{"formula": "rhombohedral MgScS2", "sg": "No. 166", "case": "(11-20)-oriented surface, 3.6 Å thick film", "xc": "r²SCAN", "work function [eV]": 2.7}